First-principles data

trigonal tantalum dioxide in P3̄m1; r²SCAN+D3(BJ); ρ_calc 9.463 g/cm³; average nearest-neighbor distance 2.066 angstrom; length of lattice vector a 3.028 angstrom; unit cell dimension c 4.706 angstrom; average distance from the O site to its 3 nearest neighbors 2.066 angstrom [lab value: TaO2 (phase not stated): density = 10 g/cm³ (tetragonal)]
Hg5BeSe5Te in Pmm2; r2SCAN; ρ_calc 7.497 g/cm³; average nearest-neighbor distance 2.608 angstrom; length of lattice vector a 4.244 angstrom; lattice constant b 4.282 angstrom; unit cell dimension c 18.70 angstrom; average distance from the Be site to its 4 nearest neighbors 2.438 angstrom
tetragonal CdTiN₂ in I4₁/amd; r2SCAN; ρ_calc 6.769 g/cm³; average nearest-neighbor distance 2.084 angstrom; length of lattice vector a 4.450 angstrom; unit cell dimension c 9.331 angstrom; average distance from the Ti site to its 6 nearest neighbors 2.174 angstrom
monoclinic TlNaCdS₂ in P2/c; PBEsol; ρ_calc 4.381 g/cm³; average nearest-neighbor distance 2.650 angstrom; length of lattice vector a 6.885 angstrom; lattice constant b 6.834 angstrom; unit cell dimension c 6.755 angstrom; interaxial angle β in the conventional cell 105.6 °
tetragonal EuNiPb₃ in I4mm; PBEsol; ρ_calc 10.72 g/cm³; average nearest-neighbor distance 2.728 angstrom; length of lattice vector a 4.872 angstrom; unit cell dimension c 10.86 angstrom; average first-shell bond length around the Pb site 2.562 angstrom
rhombohedral GeBi₂Te₄ in R3m, R3m-ordered, unlike-pair fraction 30%; r²SCAN+rVV10; ρ_calc 7.266 g/cm³; average nearest-neighbor distance 3.023 angstrom; length of lattice vector a 4.327 angstrom; unit cell dimension c 84.66 angstrom [lab value: GeBi2Te4 (trigonal, R-3m): density = 7.512 g/cm³ (X-ray density)]
WAu3 in P63/mmc; r2SCAN; ρ_calc 18.86 g/cm³; average nearest-neighbor distance 2.805 angstrom; length of lattice vector a 5.899 angstrom; unit cell dimension c 4.529 angstrom; average distance from the Au site to its 12 nearest neighbors 2.896 angstrom
trigonal VPbGe in P3₁12; PBEsol; ρ_calc 10.15 g/cm³; average nearest-neighbor distance 2.744 angstrom; length of lattice vector a 5.171 angstrom; unit cell dimension c 7.010 angstrom; average distance from the Pb site to its 10 nearest neighbors 2.914 angstrom
orthorhombic MgAg₂TeSe₄ in Cmmm; r2SCAN; ρ_calc 6.316 g/cm³; average nearest-neighbor distance 2.733 angstrom
hexagonal NbFe₆Ge₄Si₂ in P6/mmm; PBEsol (remark: doubtful); ρ_calc 7.896 g/cm³; average nearest-neighbor distance 2.435 angstrom; length of lattice vector a 4.896 angstrom; unit cell dimension c 7.848 angstrom; average distance from the Nb site to its 20 nearest neighbors 2.973 angstrom
trigonal Co₃RhNi₂ in P3m1; PBEsol; ρ_calc 9.895 g/cm³; average nearest-neighbor distance 2.446 angstrom; length of lattice vector a 2.518 angstrom; unit cell dimension c 12.14 angstrom; average distance from the Rh site to its 12 nearest neighbors 2.552 angstrom
tetragonal ScHfGa in P4/nmm; r2SCAN; ρ_calc 7.748 g/cm³; average nearest-neighbor distance 2.877 angstrom; length of lattice vector a 4.097 angstrom; unit cell dimension c 7.486 angstrom; average distance from the Ga site to its 9 nearest neighbors 2.911 angstrom